Sc3Cu4 [I4/mmm, No. 139] / HISS / magnetic moment: 0.14 μB/atom
Mn2Pd3Ni3 [Pmmm, No. 47] / DFT-PBEsol / magnetic moment: 1.20 μB/atom
SrCoInF7 [C2/c] / PBE+U / magnetic moment: 0.00 μB/atom
triiron aluminide [I4/mmm, No. 139] / vdW-DF-cx / magnetic moment: 1.44 μB/atom [lab value: Fe3Al (Fm-3m): saturation moment per atom 1.3 μB]
Ta3NbFe4Co4Ga4 [P-43m, No. 215], (111) in-plane biaxial strain of +3% / MVS / magnetic moment: 0.64 μB/atom
Sr2YFeO6 [Fm-3m, No. 225] / PBEsol+U / magnetic moment: 0.30 μB/atom
Mo2FePt9 [P4/mmm, No. 123], with the lattice vectors of Cr2FePt9 / DFT-HSE06 / magnetic moment: 0.75 μB/atom
MnIrCoAl [P4/nmm, No. 129], +2.4% [001] uniaxial strain / rVV10 / magnetic moment: 1.06 μB/atom
rutile vanadium(IV) oxide / revTPSS / magnetic moment: 0.33 μB/atom
PdMn [P4/mmm, No. 123] / MS2 / magnetic moment: 0.00 μB/atom
VMn3Se6 [R-3, No. 148] / DFT-r2SCAN / magnetic moment: 1.40 μB/atom
MnFe4Co2Pt [I4/mmm, No. 139], with the lattice vectors of MnFe4Co2Ni / DFT-PBEsol / magnetic moment: 2.08 μB/atom